S at an asymmetric GB (Σ75, 52.2°, (3 -4 0)/(2 -11 10)) in NiAl (CsCl prototype), energetically lowest configuration sampled, 3.25 solute atoms per square nanometre by r²SCAN (remark: not checked against measurements; the solute changed the boundary's structure; counted from an added atom in the bulk, though it's lower there on a host's site) -> segregation energy from an interstitial site in bulk NiAl (negative if bound) (mean per solute atom) -4.69 eV